DFT results

| crystal | symmetry | functional | result |
|---|---|---|---|
| CsRbSb2O4 | C2 | r2SCAN | r2SCAN-calculated gap in the absence of spin-orbit effects 2.73 eV |
| Y3Ga2Si3 | Cmcm | r2SCAN | DOS at E_F 0.36 per eV per atom |
| Sc3Pd2Ga9 | Immm | r2SCAN | small-sphere absorption in water over the 400–700 nm range 12 μm²/μm³; small-sphere absorption in water over the 700–1350 nm range 3.3 μm²/μm³ |
| Se2S | C2 | r2SCAN+rVV10 | V/N 26.1 Å³ per atom |